Computed values

We ran r²SCAN on a (112̄2) slab of trigonal Ti₄VGe₃ (P3̄1m, trigonal) and found that its WF is 4.11 eV. When a (100) slab of tetragonal Hf₃Zr₂Si₄ (P4₁2₁2, tetragonal) is calculated with r²SCAN, the WF is 4.06 eV. We ran r²SCAN on a (102̄) slab of monoclinic Ag₈GaAl₂ (P2₁/m, monoclinic) and found that its WF is 4.44 eV. When the (0001) surface of Sc2C (R-3m) is calculated with r²SCAN, the WF is 3.79 eV. We ran r²SCAN on a (105) slab of tetragonal ThRu₂Ge₂ (I4/mmm, tetragonal) and found that its WF is 3.71 eV. We ran r²SCAN on a (0001) slab of trigonal Hf₆In₂N (P3̄m1, trigonal) and found that its WF is 4.16 eV. We ran r²SCAN on a (101̄7) slab of rhombohedral Y₄TiN₄ (R3̄m, rhombohedral) and found that its WF is 2.74 eV. We ran r2SCAN+rVV10 on a (101̄) slab of monoclinic Au₆InAl₂ (C2/c, monoclinic) and found that its WF is 4.53 eV. When a (111) slab of CrB-type HfAl (Cmcm, orthorhombic) is calculated with GGA-PBEsol, the WF is 4.31 eV. We ran r²SCAN on a (211) slab of tetragonal TcPdAl₂ (P4/mmm, tetragonal) and found that its WF is 4.55 eV. When a (121) slab of tetragonal Ti₂Ga₃ (P4/m, tetragonal) is calculated with r²SCAN, the WF is 4.37 eV. When a (112̄3) slab of rhombohedral Fe₈Al (R3̄, rhombohedral) is calculated with r²SCAN, the WF is 3.91 eV. When a (101) slab of tetragonal Ta₄NbGe₃ (I4/mcm, tetragonal) is calculated with r²SCAN, the WF is 3.77 eV. When a (150) slab of orthorhombic LaPdIn₄ (Cmcm, orthorhombic) is calculated with r²SCAN, the WF is 3.87 eV. We ran r²SCAN on the (111) surface of LaAu (Cmcm) and found that its WF is 2.92 eV. We ran r²SCAN on the (02-1) surface of LiAg5Cd4 (P-1) and found that its WF is 4.30 eV.